Calculated properties

When Sr2AuN (R-3m) is calculated with r²SCAN+SOC, the CBM effective mass is 0.23 m_e.

We ran DFT-r2SCAN on the (001) surface of K2MgH4 (I4/mmm) (13.4 Å film) and found that its electron affinity χ is 0.35 eV.

When intermetallic PtPd3Bi8 (#148) is calculated with DFT-r2SCAN, the density of states N(E) averaged over approximately E_F ± 0.4 eV is 0.419 states/eV per atom.

When the potassium lead tin arsenide K2PbSnAs2 (#156) is calculated with PET-MAD-S 1.6+D3(BJ) (machine-learned potential), the K_0 is 29 GPa.

We ran MACE-MPA-0 (machine-learned potential) on intermetallic Ni3AuSn6 (#166) and found that its lowest ω_opt(Γ) (< 0 if imaginary) is 49.11 cm⁻¹.

We ran HSE03 on Ba2Ga3Al4Ge (P-4m2) and found that its density of states N(E) averaged over approximately E_F ± 0.4 eV is 0.230 states/eV per atom.

We ran DFT-PBEsol on a neutral Zr vacancy defect in intermetallic ZrNi4Ag (#216) (simulation box of 24 atoms) and found that its density of states N(E) averaged over approximately E_F ± 0.4 eV is 1.011 states/eV per atom, its net μ_spin per cell is 0.027 Bohr magnetons and its maximum atom-resolved spin moment is 0.002 Bohr magnetons.

When a neutral Rh vacancy defect in a sheet of Br1 Rh1 Te1 (36-atom supercell, referenced to the pure elements) is calculated with DFT-PBEsol, the E_form is 1.68 eV.